DFT results

With r2SCAN, we obtain for a (01-1) slab of Nb3S5 [P1] (terminated by Nb over 5 S and, on the other side, terminated by 5 S over 5 Nb, 5 S and Nb) a mean surface energy of 0.75 J/m² and a mean tensile surface stress averaged over directions of -0.5 N/m.
With r2SCAN, we obtain for a (132) slab of Ba4SrAu3 [Cc] (terminated by Ba3Sr0.5Au2 (out of Ba4SrAu3) over Ba4SrAu3 and, on the other side, terminated by BaSr0.5Au (out of Ba4SrAu3) over Ba4SrAu3) a mean surface energy of 0.50 J/m² and a mean tensile surface stress averaged over directions of 0.2 N/m.
With r2SCAN, we obtain for a (0001) slab of Mg2Ni3P [R-3m] (terminated by P over Mg and, on the other side, terminated by Mg over 3 Ni) a mean surface energy of 1.42 J/m² and a mean tensile surface stress averaged over directions of 2.1 N/m.
With r2SCAN, we obtain for the (10-10) surface of ScZrAu2Ga2 [P-6m2] (ending in 2 Ga over ScZr and, on the other side, ending in 2 Au over ScZr) a mean surface energy of 1.89 J/m² and a mean tensile surface stress averaged over directions of 2.6 N/m.
Calculations on a (10-10) slab of h-ZrRuAs (terminated by half a layer of Ru over As and, on the other side, terminated by half a layer of Ru over ZrRuAs) with r2SCAN yield a mean surface energy of 1.90 J/m² and a mean tensile surface stress averaged over directions of 3.3 N/m.
Calculations on the (0001) surface of C14 YOs2 [P63/mmc] (ending in Os over Y and, on the other side, ending in Y over 3 Os) with r2SCAN yield a mean surface energy of 2.23 J/m² and a mean tensile surface stress averaged over directions of 0.7 N/m.
Calculations on a (101) slab of TiRuGe [Ima2] (terminated by RuGe over TiRu and, on the other side, terminated by TiGe2 over Ti) with r2SCAN yield a mean surface energy of 1.88 J/m² and a mean tensile surface stress averaged over directions of 2.1 N/m.
With r2SCAN, we obtain for a (101) slab of Hf2PdSb3 [P-4m2] (terminated by half a layer of Sb over Sb and Pd and, on the other side, terminated by half a layer of Sb over Sb and Hf) a mean surface energy of 1.15 J/m² and a mean tensile surface stress averaged over directions of 1.4 N/m.
Calculations on a (0001) slab of CaPd5 [P6/mmm] (terminated by 3 Pd over CaPd2 and, on the other side, terminated by CaPd2 over 3 Pd) with r2SCAN yield a mean surface energy of 1.45 J/m² and a mean tensile surface stress averaged over directions of 1.2 N/m.
Calculations on a (111) slab of filled β-Mn-type Mo3Pd2N (terminated by Pd over Mo3N and, on the other side, terminated by 3 Pd over 3 Mo) with r2SCAN yield a mean surface energy of 2.55 J/m² and a mean tensile surface stress averaged over directions of 3.0 N/m.
With r2SCAN, we obtain for a (0001) slab of TaMnSi [P-62m] (terminated by Ta3Si over Mn3Si2 and, on the other side, terminated by Mn3Si2 over Ta3Si) a mean surface energy of 2.76 J/m² and a mean tensile surface stress averaged over directions of 2.4 N/m.
Calculations on a (100) slab of Ni3GeS4 [C2] (terminated by NiGe over S and, on the other side, terminated by S over S and 2 Ni) with r2SCAN yield a mean surface energy of 0.78 J/m² and a mean tensile surface stress averaged over directions of -0.1 N/m.
Calculations on the (11-21) surface of MgAuGa [P-62m] (ending in Au over Ga and, on the other side, ending in 2 Au over 2 Mg) with r2SCAN yield a mean surface energy of 0.85 J/m² and a mean tensile surface stress averaged over directions of 1.2 N/m.
With r2SCAN, we obtain for a (001) slab of FeCoB2 [Amm2] (terminated by Co over B and, on the other side, terminated by Fe over B) a mean surface energy of 2.48 J/m² and a mean tensile surface stress averaged over directions of 3.2 N/m.
With r2SCAN, we obtain for the (110) surface of C15 ZrCo2 [Fd-3m] (ending in half a plane of Co over ZrCo) a mean surface energy of 2.41 J/m² and a mean tensile surface stress averaged over directions of 1.5 N/m.
With r2SCAN, we obtain for the (110) surface of L12 ScGa3 [Pm-3m] (ending in ScGa over 2 Ga and, on the other side, ending in 2 Ga over ScGa) a mean surface energy of 1.14 J/m² and a mean tensile surface stress averaged over directions of 1.7 N/m.
Calculations on a (001) slab of Mg4Ag2In5 [P2/m] (terminated by In over MgIn and, on the other side, terminated by MgIn over In) with r2SCAN yield a mean surface energy of 0.66 J/m² and a mean tensile surface stress averaged over directions of 1.5 N/m.
With r2SCAN, we obtain for a (010) slab of Nb5Bi [Cmmm] (terminated by Nb over Nb and Nb and, on the other side, terminated by NbBi over Nb) a mean surface energy of 1.50 J/m² and a mean tensile surface stress averaged over directions of 2.3 N/m.
Calculations on a (111) slab of Ti3W [Fm-3m] (terminated by Ti over Ti and W and, on the other side, terminated by Ti over W) with r2SCAN yield a mean surface energy of 2.20 J/m² and a mean tensile surface stress averaged over directions of 1.7 N/m.
With r2SCAN, we obtain for a (0001) slab of GdAgSi [P-62m] (terminated by Gd3Si over Ag3Si2 and, on the other side, terminated by Ag3Si2 over Gd3Si) a mean surface energy of 1.60 J/m² and a mean tensile surface stress averaged over directions of 1.0 N/m.
Calculations on the (0001) surface of 3R-MoS2 [R3m] (ending in S over Mo) with r2SCAN+rVV10 yield a mean surface energy of 0.19 J/m², a cleavage energy of 23.9 meV/Å² and a mean tensile surface stress averaged over directions of 0.1 N/m.
With r2SCAN, we obtain for a (01-12) slab of Y2Rh3Pt [R-3m] (terminated by half a layer of Y over RhPt and, on the other side, terminated by half a layer of Y over 2 Rh) a mean surface energy of 1.87 J/m² and a mean tensile surface stress averaged over directions of 2.0 N/m.
With r2SCAN, we obtain for a (110) slab of Ta4Fe4Si7 [I4/mmm] (terminated by Si (out of 3 Si) over 4 Fe and, on the other side, terminated by 2 Si (out of 3 Si) over 2 Si, Ta, 2 Fe, 2 Ta, Ta2Si4, 2 Ta, 2 Fe, Ta, 2 Si, 3 Si and 4 Fe) a mean surface energy of 2.33 J/m² and a mean tensile surface stress averaged over directions of 1.8 N/m.
Calculations on a (001) slab of Ca2Mn3CuGe4 [P-4m2] (terminated by Ge over 2 Mn and, on the other side, terminated by Ca over Ge and MnCu) with r2SCAN yield a mean surface energy of 1.25 J/m² and a mean tensile surface stress averaged over directions of 0.0 N/m.